r2SCAN+rVV10 predicts that a short-circuited TaC(111)/ZrO2(001)/TaC(111) capacitor with a polar Pca2_1 film and Ta-terminated electrodes (film: 8 cation layers, electrodes: rock-salt TaC strained to film, model: abrupt and single-domain, P reference: cubic fluorite, layer numbering: from the interface P points away from) (remark: not checked against measurements) has a mean QTAIM charge of the cations in cation plane 7 of 2.67 e and a mean QTAIM charge of the cations in cation plane 8 of 2.19 e.
DFT-PBEsol gives the band of the Si-O stretch of OH bonded to Si (mixed with the motion of the slab's own bonds; 4 modes per cell) at the reacting site before the step O-H* + Hf(NEtMe)4 → O-Hf(NEtMe)3* + HNEtMe on amorphous SiO2 with 4.1 OH per nm² (1.5 nm² cell) (remark: such values missed their lab check in r2SCAN+rVV10; one small patch, and a learned potential made the glass) an intensity-weighted mean harmonic frequency of 944 cm⁻¹.
transition-state theory on r2SCAN+rVV10 gives the reaction Ti-O + NH3 → Ti-NH2 + H-O of one molecule with one Ti-O bond in TiO2 glass (one bond selected for low E_TS, r = 1.92 Å, CN(attacked Ti) = 5 O, CN(leaving O) = 3 Ti, θ(Ti–O–Ti) = 105° and 114° relative to the bond) (remark: not checked against measurements; a learned potential made the glass; other bonds change too; the search is unsure in glasses with a metal; includes the molecule's move from another atom, where it may react more easily; the attacked bond doesn't fully break; no tunnelling or back reaction) a decadic logarithm of the rate coefficient in s⁻¹ for a molecule in the site neighbouring the bond at 400 °C of 4.7 and a decadic logarithm of the rate coefficient in s⁻¹ for a molecule in the site neighbouring the bond at 900 °C of 8.2.
r2SCAN+rVV10 predicts that one HCl molecule in hydrogenated amorphous silicon carbide (SiC:H) with 42% H (modelled as Si40C44H60) (at one cell's lowest site, centred 2.93 Å from the nearest atom of the undisturbed glass, closest contact H to H 1.77 Å, at rest) (remark: the glass is a bond-switching model; for the intact gas, which may also react with the glass) has a molecular Bader charge of -0.02 e, a guest molecule bond length of 1.297 Å, a displacement of the most displaced atom of the amorphous host of 0.05 Å and a glass strain energy of 0.01 eV.
r2SCAN-D4//ωB97X-D3(BJ) gives the post-reaction complex of the ligand exchange GaF3 + Al(CH3)2Cl → GaClF2 + Al(CH3)2F in the gas phase (2S+1 = 1) (remark: not checked against measurements) a relative enthalpy at 298 K (vs. separated reactants) of -242.6 kJ/mol.
DFT (r2SCAN) gives Pt_Au at the unstable stacking fault along the 1/6[11-2] slip path on (111) in Au (space group Fm-3m, cubic) a Q_Bader(Pt), site nearest the fault plane of -0.12 e, a nearest-neighbour distance of Pt at the site closest to the fault plane of 2.832 Å, a Bader charge of Pt far from the fault of -0.12 e, a shortest bond length of Pt in the bulk-like region away from the fault of 2.893 Å and a relaxation volume at a bulk-like site far from the fault plane of -2.7 Å^3.
transition-state theory on ωB97M-V//r2SCAN+rVV10 gives bis(ethylcyclopentadienyl)ruthenium adsorbed on a full inhibitor layer of acetic acid (bound by AcOH + OH* → C2H3O2* + H2O; 6.7 per nm²) on OH-terminated amorphous HfO2 (6.7 OH nm⁻²) (lateral cell area: 1.19 nm²) (remark: not checked against measurements; one patch of a glass that a learned potential made; with estimated vibrations) an activation energy of non-dissociative desorption at 250 °C (Arrhenius) of 0.75 eV, a log10 of the molecular desorption rate constant in s⁻¹ at 150 °C of 9.3, a log10 of the molecular desorption rate constant in s⁻¹ at 250 °C of 11.0 and a log10 of the molecular desorption rate constant in s⁻¹ at 350 °C of 12.1.
PBE0-D3(BJ)//ωB97X-D3(BJ) predicts that the gas-phase electron-impact dissociative ionization e + SnCl3(O2CH) → SnCl2(O2CH)⁺ + Cl + 2e (remark: not checked against measurements) has a 0 K thermochemical threshold energy of 11.38 eV.
LAK + Landauer transport gives N solute occupying an interstitial site at a Σ75 (3 -4 0)/(2 -11 10) asymmetric boundary in bcc Mo, θ = 52.2° (stability rank 2 (of 147 sites, from the most stable down) by ML interatomic potential, 0.67 solute atoms per nm² of area) (remark: the same calculation in r2SCAN missed its lab check on pure metals' clean boundaries) a ΔRA relative to the clean boundary of 0.025 fΩ m², a resistance–area product (RA) of 1.02 fΩ m², an average reflection probability R for electrons incident from the (3 -4 0) grain of 54.1 %, an average reflection probability R for electrons incident from the (2 -11 10) grain of 53.4 % and a G/A (Landauer) of 0.5254 ×10¹⁵ S/m².
hybrid DFT (HSE06) predicts that complex of one oxygen vacancy and 2 hydrogen atoms near the a-HfO2/a-In3GaZn2O8 interface (2.9 Å into the a-In3GaZn2O8 from interface 1) (remark: one site in one model; includes a wider rearrangement of the stack; a lower structure may be missing; the passivant doesn't stay bonded at the defect; not checked against measurements) has an energy released on binding 2 free H atoms, for E_F = E_VBM of amorphous In3GaZn2O8 of 9.11 eV and an E_b relative to 2 free H atoms (positive if bound), E_F at midgap of a-In3GaZn2O8 of 6.85 eV.
B3LYP-D4/C-PCM gives the first transition state in the aqueous oxidation of the Si-H bond of SiH2(SiH3)-H (a cluster model of silicon) by HO2⁻ (3 further explicit waters, etchant at 1 mol/L, multistep oxidation; at this point: Si-O forms) a length of the Si–H bond to the leaving group of 1.489 Å, an unsigned wavenumber of the imaginary mode of 65 cm⁻¹, a length of the forming Si–O bond of 2.254 Å and a ∠(incoming group···central atom–leaving group) of 76 °.
DFT (r2SCAN) predicts that the Σ85 (11 7 0)[001] symmetric tilt grain boundary in bcc W (remark: not checked against measurements) has an ideal work of separation referenced to relaxed pristine surfaces of 5.11 J/m2 and an ideal work of cleavage of the bulk crystal on the GB planes of 7.82 J/m2.
r2SCAN on r2SCAN+rVV10 geometries gives a C atom (bonded to H and 2 C; one of 4 alike) of intact adsorbed benzotriazole on bare NiSi (010) substrate (Pnma axes, b < a, c) (coverage = 0.89/nm2) (remark: the thin slab distorts; the surface is metastable, as it has a lower form) a Q_Bader of C (ground state) of -0.07 e, a Bader charge of C with the core hole (hole charge included) of -1.25 e, a Bader electrons gained by the adsorbate upon core-hole creation (overestimates the charge transfer) of 0.62 and a highest minus lowest initial-state C 1s core-level shift (CLS) among like atoms of 0.24 eV.
LAK gives B6Rh8Sr3 (space group Fmmm, orthorhombic) (r2SCAN-optimized geometry with lattice parameters a < b < c) a specific Sharvin conductance, (111) plane of 0.329 ×10¹⁵ S/m².
hybrid DFT (HSE06) gives P replacing C next to a vacancy on the C sublattice in 4H-CSi (4H polytype, charge 0, spin 1/2, on the hexagonal site of C and the quasi-cubic site of C, about Cs symmetry, nucleus: C with 4 Si at 1.86 to 1.90 Å, 1.9 Å from the atom with the most spin, mean of 2 alike) (remark: this charge is never the stable one) a smallest-magnitude principal component of the carbon-13 HFC tensor of 3.15 MHz, an intermediate-magnitude principal value of the ¹³C hyperfine tensor of 3.52 MHz, a principal ¹³C hyperfine coupling constant of largest magnitude of 8.33 MHz and a core spin-polarisation contribution to the ¹³C Fermi contact term of -1.13 MHz.
hybrid DFT (HSE06) predicts that Th3P4-type La3Te4 (crystal structure from r2SCAN) (remark: without dispersion, so weakly bound layers or chains may lie too far apart) has a ρ₀λ product (constant mean free path approximation) of 29.0 ×10⁻¹⁶ Ω m².
transition-state theory on optB88-vdW//r2SCAN+rVV10 gives SiH3Cl adsorbed on Si(100)-(2×1) with H-Si-Si-H surface dimers (one H per dimer atom) (lateral cell area: 1.18 nm²) (remark: not checked against measurements) a log10 of the molecular desorption rate constant in s⁻¹ at 150 °C of 12.5.
r2SCAN on r2SCAN+rVV10 geometries gives a substrate-free ZrO2 film with a thickness of 8 cation layers, cut parallel to the (011) plane of the polar Pca21 crystal (c as the polar axis, biaxial strain of -1.5%, OH⁻/H⁺ adsorbed on the positive/negative polar surfaces, 1 each per 37 Å²) (remark: not checked against measurements; rough, as the bare film leaves this phase) an energy of reaction of the pristine film with H2O, per charge pair formed on its faces (negative if exothermic) of -0.686 eV.
r2SCAN with HSE06 band edges predicts that Ge on Nb's site in ferroelectric LiNbO3 (space group R3c) (remark: such peaks were too low in GaN; this method missed its lab check on levels) has an emission maximum assuming radiative electron capture by a center of charge 0 of 2.62 eV.
LC-ωPBE-D3(BJ)/SMD//B3LYP-D4 gives the aqueous cleavage of the Si-N bond of Si(NHSiH3)(OH)2-NHSiH3 (a cluster model of silicon nitride) by HF (3 further explicit waters, etchant at 1 mol/L, associative path) (remark: this method missed its lab check) a G_rel of the reactant complex (RC) at 25 °C, with the infinitely separated reactants set to zero of 28.6 kJ/mol, a G(TS1) − G(separated reactants) for Si–F formation at 25 °C of 53.7 kJ/mol, a Gibbs free energy of the first intermediate (adduct) relative to the separated reactants at 25 °C of -10.8 kJ/mol, a ΔG(IM2) relative to isolated reactants (adduct, T = 25 °C) of -4.1 kJ/mol, a ΔG‡(TS2) with respect to the separated reactants for Si–N bond scission at 25 °C of 3.9 kJ/mol and a Gibbs energy ΔG of the post-reactive complex relative to the reactants at infinite separation (25 °C) of -28.3 kJ/mol.
r2SCAN ΔSCF on r2SCAN+rVV10 geometries predicts that a C atom (bonded to 2 H, C and Al; one of 2 alike) of intact adsorbed AlEt3 on TiSi2(001) (Strukturbericht C54, clean surface) (coverage = 0.64/nm2) (remark: not checked against measurements; the thin slab distorts; the surface is metastable, as it has a lower form) has a core-level C 1s binding-energy shift (relative to C bonded to 2 H, C and Al in gaseous AlEt3, after adding the adsorbate-free surface's work function) of -1.90 eV, an initial-state part of the C 1s shift (relative to C bonded to 2 H, C and Al in gaseous AlEt3, after adding the adsorbate-free surface's work function) of 0.04 eV and a final-state (screening) part of the C 1s shift (relative to C bonded to 2 H, C and Al in gaseous AlEt3, after adding the adsorbate-free surface's work function) of -1.94 eV.
r2SCAN+rVV10 gives InGaZnO4 (amorphous, initially bare) after HCl adsorption to a surface coverage of 1.7 per square nanometer (lateral cell area of 1.16 nm²) (remark: a rebuilt layer, which a real surface needn't reach; from a provisional projection; one patch of a glass that a learned potential made) a mean ICOHP per H–O bond, added H with 1 O neighbours of -9.23 eV and an average H–O ICOBI of added H atoms coordinated to 1 O of 0.77.
transition-state theory on r2SCAN-D4//PBE0-D3(BJ) gives the gas-phase reaction Rh(hfac)(chd) + H2 → RhH(chd) + Hhfac (chd: 1,3-cyclohexadiene, hfac: hexafluoroacetylacetonato) (remark: not checked against measurements; the saddle lies below the separated products; oxidative addition wasn't searched) a log10(k_obs/s⁻¹) under pseudo-first-order conditions, 100 Pa co-reactant, 200 °C of -12.2, a log10(k_obs/s⁻¹) under pseudo-first-order conditions, 100 Pa co-reactant, 300 °C of -8.1 and a log10(k_obs/s⁻¹) under pseudo-first-order conditions, 100 Pa co-reactant, 400 °C of -5.3.
B2GP-PLYP-D3(BJ)//ωB97X-D3(BJ) predicts that the gas-phase dissociation GaEtCl2 → GaCl2 + C2H5 (remark: not checked against measurements) has a bond dissociation energy at 0 K of 3.01 eV.
r2SCAN+rVV10//rev-vdW-DF2 predicts that the reaction cyclo[CH2CH2CH2CHCHCH]* → chd* + H* on Mo/N-terminated β-Mo2N(001) (chd: 1,3-cyclohexadiene) (remark: the same calculation in rev-vdW-DF2 missed its lab check) has a barrier height from the adsorbed reactant to the transition state of 0.47 eV.
scalar-relativistic LDA predicts that an isolated neutral H–Se atom pair (lowest-energy state found, with respect to the isolated atoms) (remark: not checked against measurements) has a pair potential V(r) at r = 1.2 Å of -2.650 eV.
r2SCAN + T-matrix and Boltzmann transport gives Ta replacing Ga in corundum-type Ga2O3 (+2 charge state, 1 × 10²⁰ defects per cm³, excluding scattering by free carriers, isotropic average) (remark: this method missed its lab check on dopants that give free carriers) a phonon thermal conductivity at 300 K with the defect's mass mismatch but unchanged force constants of 14.1 W/m·K.
r2SCAN+rVV10 predicts that HfCl4 adsorbed on a full inhibitor layer of aniline (bound by aniline + OH* → C6H6N* + H2O; 3.8 per nm²), less one molecule per cell, on disordered RuO2 adlayer on Ru(0001) with surface OH coverage of 3.8 per nm² (model of native RuOx on Ru) (lateral cell area: 1.57 nm²) (remark: its electronic state is in doubt; one patch of a glass that a learned potential made) has a shortest distance from the molecule's Cl to an inhibitor's H of 2.45 Å, a nearest-neighbor distance from the molecule's Hf to surface O of 2.05 Å, a vertical position of the precursor's Hf atom relative to the topmost non-hydrogen atom of the unperturbed layer, positive above of -2.6 Å and a Bader charge of the adsorbate of -0.13 e.
r2SCAN+rVV10//rev-vdW-DF2 predicts that the TiF4* + AlH2* → AlH2F* + TiF3* step on the (110) surface of Al3Ti with Al termination (remark: the same calculation in rev-vdW-DF2 missed its lab check; the saddle has no imaginary mode on a rigid slab) has an activation barrier with respect to the separately adsorbed reactants of 0.59 eV.
scalar-relativistic MP2 predicts that an isolated pair of neutral P and Hg atoms (lowest electronic state found, head-on collision, by centre-of-mass energy) (remark: not checked against measurements) has a minimum internuclear distance at a collision energy of 1000 eV of 0.594 Å.
scalar-relativistic r2SCAN gives an isolated neutral Ga–Cs atom pair (lowest state identified, negative values mean the cesium end is negative) a permanent dipole moment (PDM) at R = 0.7 Å of 1.54 D, a permanent dipole moment (PDM) at R = 0.8 Å of 1.66 D, a permanent dipole moment (PDM) at R = 0.9 Å of 2.54 D, a permanent dipole moment (PDM) at R = 1 Å of 3.56 D, a permanent dipole moment (PDM) at R = 1.1 Å of 4.35 D and a permanent dipole moment (PDM) at R = 1.2 Å of 4.93 D.
LAK predicts that La on Al's site in a stack of amorphous Al2O3 between Mo(110) electrodes with 6.2 more O per nm² (2.4 Å from the electrode's outer plane at interface 1, at a site bonded to 5 O, 8.9×10¹³ per cm²) (remark: one site in one model; not checked against measurements) has a formation energy at the electrode's Fermi level (against double hcp La and fcc Al) of 0.71 eV.